Simulation summary

Al3P2As (space group No. 44), ε_biax = +1% in the (100) plane / HSE06 / calculated bandgap: 2.07 eV
SiRu2O6 (space group No. 162) / PBEsol / magnetic moment: 0.08 μB/atom
BaAg2SnS2Te2 (space group No. 5) / HISS+SOC / effective mass of electrons: 0.45 m_e
MgAg2Cu (space group I4/mmm), +1.2% biaxial strain in the (110) plane / PBEsol / lowest optical phonon frequency at Γ (imaginary shown as negative): 89.47 cm⁻¹
CaZn2As2 (space group No. 164) / PET-OMAD-S (machine-learned potential) / G_H: 35.38 GPa / Young's modulus (Voigt–Reuss–Hill average): 89.27 GPa / elastic tensor component C11: 128.9 GPa / elastic tensor component C12: 37.98 GPa / elastic tensor component C13: 33.17 GPa / elastic tensor component C33: 100.2 GPa
NiTa2S2O4 (space group No. 8) / PBEsol (remark: doubtful) / volume: 14.2 Å3/atom
Cs3CuF6 (space group No. 2), pressurized to 4 GPa / PBEsol / volume: 18.3 Å3/atom
InAl2P2Sb (space group Cm), +2.4% uniaxial strain along [100], other dimensions held / r2SCAN / mean distance to the closest neighbouring atom: 2.469 Å / min. Sb–1NN distance: 2.636 Å / longest Sb–X distance (X = first-shell neighbor): 2.844 Å